Calculations on PdAuLaGe2 (I-4m2) with PBEsol yield a bulk resistivity at room temperature of 20 μΩ·cm. With HLE17, we obtain for AlTi2N (P6_3/mmc) an average DOS within approximately ±0.2 eV of the Fermi level of 0.517 states/eV per atom. With r2SCAN, we obtain for ZnRh5 (P4/mmm) (remark: without LO-TO splitting) a maximum zone-center phonon frequency (no LO-TO splitting) of 238 cm^-1. With PBEsol, we obtain for Ga3AlAs2Sb2 (P3m1) a bulk modulus B0 of 59 GPa. With r2SCAN, we obtain for TlBiF6 (R-3) (+2.4% biaxial strain in the (10-10) plane) an average volume per atom of 18 Å³/atom. With r2SCAN+SOC, we obtain for Ru2WTi3 (P4/mmm) an average DOS within approximately ±0.2 eV of the Fermi level of 0.558 states/eV per atom. Calculations on Al2ZnAgSr (Imm2) with PBEsol yield an average DOS within approximately ±0.2 eV of the Fermi level of 0.493 states/eV per atom, an isotropic shear modulus μ (Hill approximation) of 27.18 GPa, a Young's modulus (Voigt–Reuss–Hill average) of 71.01 GPa, an orientationally averaged unscreened plasma frequency of 5.699 eV, a ⟨ρλ⟩ (orientational average) of 11.77 10⁻¹⁶ Ω m² and a Poisson's ratio (Voigt–Reuss–Hill average) of 0.306. With r2SCAN, we obtain for GaLi4Br5 (I4/m) an E_f of -1.5 eV per atom. Calculations on HfGe (Cmcm) with HSE12s (remark: doubtful) yield a mean Fermi velocity ⟨vF⟩ of 4.837 10⁵ m/s. With PBEsol, we obtain for Al2GaInP4 (Cm) (-4.5% biaxial strain in the (001) plane) (remark: doubtful) an εs of 12. Calculations on CoFe8 (I4/mmm) with r2SCAN (remark: without LO-TO splitting) yield a maximum zone-center phonon frequency (no LO-TO splitting) of 311 cm^-1. With MS0, we obtain for RbSc2F7 (Cmmm) an E_f of -3.9 eV per atom. Calculations on Ga4GeSb2Te (I-42m) with WC (remark: doubtful: it includes the strain energy of another functional's geometry) yield an E_f of -0.1 eV per atom. With HSE06, we obtain for ZnCd2PbSe4 (Pm) (-1.2% biaxial strain in the (001) plane) a theoretical bandgap energy of 1.5 eV. Calculations on VInO4 (Cmcm) (+1.5% shear strain between [010] and [001]) with PBEsol yield an E_strain of 0.423 meV/atom and a τ_shear of 0.667 GPa. With r2SCAN, we obtain for Pd2MgCa2 (Immm) (+0.8% biaxial strain in the (001) plane) an average volume per atom of 23 Å³/atom. With r2SCAN, we obtain for Zn2Ca2SeS3 (C2) an E_f of -1.5 eV per atom. With PBEsol, we obtain for Pd4SiGe (Imma) an average volume per atom of 15 Å³/atom. Calculations on GaCdAgSe3 (Cm) with PBEsol yield an E_f of -0.4 eV per atom. With r2SCAN, we obtain for Hg2Pb2SeTe3 (R-3m) (on the lattice of Pb2Sn2SeTe3) (remark: doubtful) an average DOS within approximately ±0.2 eV of the Fermi level of 0.253 states/eV per atom. With PBEsol, we obtain for AgMgSe2O6 (C2/m) (remark: without LO-TO splitting) a maximum zone-center phonon frequency (no LO-TO splitting) of 896 cm^-1. Calculations on Ir2RuW (Ama2) with r2SCAN (remark: doubtful) yield an average DOS within approximately ±0.2 eV of the Fermi level of 0.375 states/eV per atom. Calculations on HfIr2B2 (I4/mmm) with BEEF-vdW yield an average volume per atom of 12 Å³/atom. With TM, we obtain for Co3Si (P6_3/mmc) (+3% biaxial strain in the (10-10) plane, other dimensions held) a theoretical bandgap energy of 0.0 eV. Measurements on unstrained Co3Si (phase not stated) find a band gap of 0 eV (metallic, no gap).